First-principles data

gaseous HfCp2, name: bis(cyclopentadienyl)hafnium / r2SCAN-D4//ωB97X-D3(BJ) (remark: not checked against measurements; a ground state's spin is unsure) / vertical ionization potential: 5.61 eV / adiabatic ionization energy (AIE): 5.39 eV / vertical electron affinity (VEA): 0.29 eV
gaseous Zr(vinyl)(OMe)3, name: trimethoxo(vinyl)zirconium / B2GP-PLYP-D3(BJ)//ωB97X-D3(BJ) (remark: not checked against measurements) / vertical ionization potential: 8.95 eV / adiabatic ionization energy (AIE): 7.93 eV
gaseous AlPhCl2, name: dichloro(phenyl)aluminium / CCSD(T)//ωB97X-D3(BJ) (remark: not checked against measurements) / vertical ionization potential: 9.60 eV / adiabatic ionization energy (AIE): 9.26 eV / EA_ad: 0.97 eV / negative-ion vertical detachment energy: 2.07 eV
gaseous PtBr, name: platinum monobromide / B2GP-PLYP-D3(BJ)//ωB97X-D3(BJ) (remark: not checked against measurements; includes a large, rough spin-orbit shift) / vertical ionization potential: 9.33 eV / vertical electron affinity (VEA): 2.36 eV / EA_ad: 2.37 eV / negative-ion vertical detachment energy: 2.36 eV
gaseous B(vinyl), name: vinylboron / CCSD(T)//ωB97X-D3(BJ) (remark: not checked against measurements) / vertical ionization potential: 8.73 eV / adiabatic ionization energy (AIE): 8.63 eV / vertical electron affinity (VEA): 0.17 eV / EA_ad: 0.53 eV / negative-ion vertical detachment energy: 0.68 eV
gaseous TaH, name: tantalum monohydride / CCSD(T)//ωB97X-D3(BJ) (remark: not checked against measurements; includes a large, rough spin-orbit shift; a ground state's spin is unsure) / vertical ionization potential: 7.32 eV / adiabatic ionization energy (AIE): 7.32 eV
gaseous Mo(MeCp)2, name: bis(methylcyclopentadienyl)molybdenum / PBE0-D3(BJ)//ωB97X-D3(BJ) / vertical ionization potential: 5.74 eV / adiabatic ionization energy (AIE): 5.65 eV
gaseous OsOF3, name: trifluorooxoosmium / PBE0-D3(BJ)//ωB97X-D3(BJ) (remark: not checked against measurements) / vertical ionization potential: 11.28 eV / adiabatic ionization energy (AIE): 10.47 eV / vertical electron affinity (VEA): 2.92 eV / EA_ad: 3.29 eV / negative-ion vertical detachment energy: 3.69 eV